Computed values

## AlIn$_{2}$As$_{3}$ in P6$_{3}$22, no. 182
r2SCAN meta-GGA results
D$_{calc}$: 6.143 g/cm^3
average distance from each atom to its closest neighbor: 2.775 Å
cell parameter a: 6.768 Å
cell length c: 6.560 Å
mean separation ⟨d⟩ between aluminum and its 6 closest neighbors: 2.760 Å
mean separation ⟨d⟩ between indium and its 6 closest neighbors: 2.805 Å

## Li$_{2}$ThGeS$_{4}$ in P2/m, no. 10
HSE06 hybrid DFT results
D$_{calc}$: 4.459 g/cm^3
average distance from each atom to its closest neighbor: 2.708 Å
cell parameter a: 6.472 Å
cell parameter along the b axis: 4.002 Å
cell length c: 6.814 Å
conventional-cell β: 109.5 °

## Li$_{2}$PdCu$_{9}$ in P$\bar{3}$m1, no. 164
DFT (PBEsol) results
D$_{calc}$: 8.164 g/cm^3
average distance from each atom to its closest neighbor: 2.526 Å
cell parameter a: 5.103 Å
cell length c: 6.243 Å
mean separation ⟨d⟩ between palladium and its 12 closest neighbors: 2.565 Å
mean separation ⟨d⟩ between lithium and its 12 closest neighbors: 2.544 Å

## Hg6S2Te3Se in P1
r2SCAN meta-GGA results
D$_{calc}$: 7.700 g/cm^3
average distance from each atom to its closest neighbor: 2.650 Å
cell parameter a: 7.691 Å
cell parameter along the b axis: 7.696 Å
cell length c: 7.707 Å
mean separation ⟨d⟩ between selenium and its 4 closest neighbors: 2.700 Å

## MoV$_{2}$N in C2/m, no. 12
r2SCAN meta-GGA results
D$_{calc}$: 7.460 g/cm^3
average distance from each atom to its closest neighbor: 1.989 Å
cell parameter a: 7.881 Å
cell parameter along the b axis: 4.322 Å
cell length c: 2.796 Å
conventional-cell β: 97.94 °

## InAl3N3As in P3m1
r2SCAN meta-GGA results
D$_{calc}$: 4.544 g/cm^3
average distance from each atom to its closest neighbor: 1.997 Å
cell parameter a: 3.401 Å
cell length c: 11.41 Å
mean distance d$_{avg}$ of the 4 nearest atoms from the N site: 2.039 Å

## Mn$_{2}$GaC MAX phase in P6$_{3}$/mmc, no. 194
r2SCAN meta-GGA results
D$_{calc}$: 7.028 g/cm^3
average distance from each atom to its closest neighbor: 2.151 Å
cell parameter a: 2.885 Å
cell length c: 12.56 Å
mean distance d$_{avg}$ of the 3 nearest atoms from the Mn site: 1.985 Å
expt.: density 6.96 g/cm³ (theoretical density from lattice parameters), a = 2.9, c = 12.55 Å

## Zn2AsN3 in Cmc21
r2SCAN meta-GGA results
D$_{calc}$: 5.969 g/cm^3
average distance from each atom to its closest neighbor: 1.858 Å
cell parameter a: 9.595 Å
cell parameter along the b axis: 5.575 Å
cell length c: 5.154 Å
mean distance d$_{avg}$ of the 4 nearest atoms from the As site: 1.810 Å

## NbCu2 in I4/mmm
r2SCAN meta-GGA results
D$_{calc}$: 8.888 g/cm^3
average distance from each atom to its closest neighbor: 2.568 Å
cell parameter a: 2.734 Å
cell length c: 11.00 Å
mean distance d$_{avg}$ of the 10 nearest atoms from the Cu site: 2.639 Å

## SbNO in P3$_{2}$, no. 145
r2SCAN meta-GGA results
D$_{calc}$: 4.999 g/cm^3
average distance from each atom to its closest neighbor: 1.927 Å
cell parameter a: 5.308 Å
cell length c: 6.200 Å
mean distance d$_{avg}$ of the 4 nearest atoms from the Sb site: 1.935 Å

## ordered K$_{0.5}$Na$_{0.5}$RbSe in P4mm, no. 99
HSE06 hybrid DFT results
D$_{calc}$: 2.912 g/cm^3
average distance from each atom to its closest neighbor: 3.079 Å
cell parameter a: 5.136 Å
cell length c: 8.453 Å
mean distance d$_{avg}$ of the 4 nearest atoms from the Rb site: 3.367 Å

## Ca2Zn2SiAs in P-6m2
DFT (PBEsol) results
D$_{calc}$: 4.186 g/cm^3
average distance from each atom to its closest neighbor: 2.635 Å
cell parameter a: 4.148 Å
cell length c: 8.358 Å
mean distance d$_{avg}$ of the 3 nearest atoms from the As site: 2.395 Å

## half-Heusler HfRhAs
r2SCAN meta-GGA results
D$_{calc}$: 10.72 g/cm^3
average distance from each atom to its closest neighbor: 2.617 Å
cell parameter a: 6.045 Å
mean distance d$_{avg}$ of the 4 nearest atoms from the Hf site: 2.617 Å

## Cu$_{6}$SnWSe$_{4}$S$_{4}$ in Imm2, no. 44
r2SCAN meta-GGA results
D$_{calc}$: 5.555 g/cm^3
average distance from each atom to its closest neighbor: 2.329 Å
cell parameter a: 7.786 Å
cell parameter along the b axis: 7.843 Å
cell length c: 11.04 Å
mean separation ⟨d⟩ between selenium and its 4 closest neighbors: 2.440 Å

## ordered In$_{0.2}$Ga$_{0.4}$Al$_{0.4}$Sb in I$\bar{4}$m2, no. 119
r2SCAN meta-GGA results
D$_{calc}$: 5.024 g/cm^3
average distance from each atom to its closest neighbor: 2.686 Å
cell parameter a: 4.409 Å
cell length c: 31.19 Å
mean distance d$_{avg}$ of the 4 nearest atoms from the Sb site: 2.701 Å

## Mo$_{2}$PtRh in Cmmm, no. 65
r2SCAN meta-GGA results
D$_{calc}$: 13.73 g/cm^3
average distance from each atom to its closest neighbor: 2.712 Å
cell parameter a: 5.425 Å
cell parameter along the b axis: 8.052 Å
cell length c: 2.713 Å
mean distance d$_{avg}$ of the 12 nearest atoms from the Pt site: 2.758 Å

## Zr$_{2}$Ag$_{3}$Ge in Pmm2, no. 25
r2SCAN meta-GGA results
D$_{calc}$: 8.669 g/cm^3
average distance from each atom to its closest neighbor: 2.768 Å
cell parameter a: 2.984 Å
cell parameter along the b axis: 4.652 Å
cell length c: 7.986 Å
mean distance d$_{avg}$ of the 3 nearest atoms from the Ag site: 2.678 Å

## TiCo3B in Pm-3m
r2SCAN meta-GGA results
D$_{calc}$: 7.434 g/cm^3
average distance from each atom to its closest neighbor: 2.029 Å
cell parameter a: 3.747 Å
mean distance d$_{avg}$ of the 12 nearest atoms from the Ti site: 2.649 Å

## CdAlSbTe in R3m, no. 160
r2SCAN meta-GGA results
D$_{calc}$: 5.037 g/cm^3
average distance from each atom to its closest neighbor: 2.700 Å
cell parameter a: 4.466 Å
cell length c: 22.27 Å
mean distance d$_{avg}$ of the 4 nearest atoms from the Sb site: 2.723 Å

## Ga4AlAs5 in I-4
HSE06 hybrid DFT results
remark: doubtful: two programs disagree under PBEsol
D$_{calc}$: 4.925 g/cm^3

## Nb$_{2}$Se$_{5}$ in C2/m, no. 12
r2SCAN meta-GGA results
D$_{calc}$: 3.999 g/cm^3
average distance from each atom to its closest neighbor: 2.416 Å
cell parameter a: 10.09 Å
cell parameter along the b axis: 8.756 Å
cell length c: 6.822 Å
conventional-cell β: 126.9 °

## ScPtZn in P-62m
r2SCAN meta-GGA results
D$_{calc}$: 9.790 g/cm^3
average distance from each atom to its closest neighbor: 2.669 Å
cell parameter a: 7.019 Å
cell length c: 3.643 Å
mean distance d$_{avg}$ of the 10 nearest atoms from the Zn site: 2.870 Å

## CdZnTe2 in P3m1
r²SCAN+rVV10 results
D$_{calc}$: 5.354 g/cm^3
average distance from each atom to its closest neighbor: 2.675 Å
cell parameter a: 4.463 Å
cell length c: 15.57 Å
mean distance d$_{avg}$ of the 4 nearest atoms from the Cd site: 2.947 Å

## MnPt5 in Cmmm
r2SCAN meta-GGA results
D$_{calc}$: 18.89 g/cm^3
average distance from each atom to its closest neighbor: 2.740 Å
cell parameter a: 3.903 Å
cell parameter along the b axis: 11.85 Å
cell length c: 3.917 Å
mean distance d$_{avg}$ of the 12 nearest atoms from the Mn site: 2.759 Å

## YSF in P$\bar{6}$m2, no. 187
r2SCAN meta-GGA results
D$_{calc}$: 4.598 g/cm^3
average distance from each atom to its closest neighbor: 2.488 Å
cell parameter a: 3.903 Å
cell length c: 3.832 Å
mean distance d$_{avg}$ of the 12 nearest atoms from the S site: 2.958 Å
expt.: YSF (hexagonal β, P63/mmc): density 3.97 g/cm³ (X-ray density)

## Y2ScZn3 in P4/mmm
r2SCAN meta-GGA results
D$_{calc}$: 5.466 g/cm^3
average distance from each atom to its closest neighbor: 2.979 Å
cell parameter a: 3.485 Å
cell length c: 10.48 Å
mean first-shell distance ⟨R⟩ for the Zn site: 3.165 Å

## Hf$_{2}$ZrLiN in P4/mmm, no. 123
r2SCAN meta-GGA results
D$_{calc}$: 8.925 g/cm^3
average distance from each atom to its closest neighbor: 2.394 Å
cell parameter a: 4.404 Å
cell length c: 4.501 Å
mean distance d$_{avg}$ of the 12 nearest atoms from the Li site: 3.137 Å

## ceria (CeO$_{2}$) in Fm$\bar{3}$m, no. 225, +2% biaxial strain in the (001) plane
r2SCAN meta-GGA results
D$_{calc}$: 6.921 g/cm^3
average distance from each atom to its closest neighbor: 2.376 Å
shortest center-to-vertex distance in the O coordination polyhedron: 2.376 Å
longest center-to-vertex distance in the O coordination polyhedron: 2.376 Å
(001) out-of-plane strain: -1.114 %
expt.: unstrained CeO2 (Fm-3m): density 7.22 g/cm³

## AlPbTe$_{3}$ in P$\bar{3}$1m, no. 162
r²SCAN+rVV10 results
D$_{calc}$: 6.499 g/cm^3
average distance from each atom to its closest neighbor: 2.832 Å
cell parameter a: 7.410 Å
cell length c: 6.630 Å
mean distance d$_{avg}$ of the 4 nearest atoms from the Pb site: 3.054 Å

## GaAl$_{5}$P$_{6}$ in P3m1, no. 156
r2SCAN meta-GGA results
D$_{calc}$: 2.635 g/cm^3
average distance from each atom to its closest neighbor: 2.370 Å
cell parameter a: 3.871 Å
cell length c: 18.96 Å
mean distance d$_{avg}$ of the 4 nearest atoms from the P site: 2.371 Å

## NiAu4Li in P4/mmm
r2SCAN meta-GGA results
D$_{calc}$: 15.19 g/cm^3
average distance from each atom to its closest neighbor: 2.696 Å
cell parameter a: 2.815 Å
cell length c: 11.78 Å
mean distance d$_{avg}$ of the 12 nearest atoms from the Li site: 2.768 Å

## Ni$_{2}$AgIn in P4/mmm, no. 123
r2SCAN meta-GGA results
D$_{calc}$: 9.874 g/cm^3
average distance from each atom to its closest neighbor: 2.676 Å
cell parameter a: 4.028 Å
cell length c: 3.525 Å
mean distance d$_{avg}$ of the 12 nearest atoms from the Ag site: 2.734 Å